According to DFT (PBEsol), the band of the O-H stretch of hydrogen-bonded OH bonded to Si (one mode per cell) at the reacting site after the step O-Mo(NMe2)3* → O-MoH(NMe2)2* + MeN=CH2 (earlier: Mo(NMe2)4 binds at O-H and loses NMe2 as HNMe2) on hydroxylated (101) face of α-cristobalite SiO$_2$ with 4.9 OH nm⁻² present as single silanols (1.6 nm² per periodic cell) (remark: not checked against measurements; the product may have lower forms) has an IR intensity per cell with the field normal to the surface of 280 km/mol.